First-principles data

formula & functional & remark & result \\
\hline
InP–AlAs$_{0.1875}$P$_{0.125}$Sb$_{0.6875}$ heterointerface, strained to InP (001) & HSE06 + SOC & - & CBM of AlAs$_{0.1875}$P$_{0.125}$Sb$_{0.6875}$ relative to InP 0.611 eV; VBM of InP relative to AlAs$_{0.1875}$P$_{0.125}$Sb$_{0.6875}$ -0.626 eV; calculated E$_g$(InP) 1.38 eV; calculated E$_g$(AlAs$_{0.1875}$P$_{0.125}$Sb$_{0.6875}$) 1.37 eV \\
Al$_{0.6875}$Ga$_{0.3125}$P$_{0.0625}$Sb$_{0.9375}$–GaSb heterointerface, strained to GaSb (001) & HSE06 + SOC & - & CBM of GaSb relative to Al$_{0.6875}$Ga$_{0.3125}$P$_{0.0625}$Sb$_{0.9375}$ -0.434 eV; VBM of Al$_{0.6875}$Ga$_{0.3125}$P$_{0.0625}$Sb$_{0.9375}$ relative to GaSb -0.346 eV; calculated E$_g$(Al$_{0.6875}$Ga$_{0.3125}$P$_{0.0625}$Sb$_{0.9375}$) 1.37 eV; calculated E$_g$(GaSb) 0.589 eV \\
In0.6875Al0.3125As0.6875P0.3125/InP on InP(001) & HSE06 + SOC & - & CBM of InP relative to In$_{0.6875}$Al$_{0.3125}$As$_{0.6875}$P$_{0.3125}$ -0.103 eV; VBM of In$_{0.6875}$Al$_{0.3125}$As$_{0.6875}$P$_{0.3125}$ relative to InP 0.179 eV; calculated E$_g$(In$_{0.6875}$Al$_{0.3125}$As$_{0.6875}$P$_{0.3125}$) 1.31 eV; calculated E$_g$(InP) 1.38 eV \\
KTa$_{0.25}$Nb$_{0.75}$O$_3$–BaTiO$_3$ heterointerface, strained to KNbO$_3$ (001) & a dielectric-dependent hybrid + SOC & this method failed a lab check: barrier for electrons & CBM of BaTiO$_3$ relative to KTa$_{0.25}$Nb$_{0.75}$O$_3$ 0.356 eV \\